DFT results

crystal  symmetry  case  method  donor ionization energy [eV]  depth ΔE of the deepest defect level from the closer of E_c and E_v [eV]
ordered Cd₀.₂₅Zn₀.₇₅Se  P4̄3m  Tl-for-Cd substitution  r2SCAN, against HSE06's band edges  0.50  0.50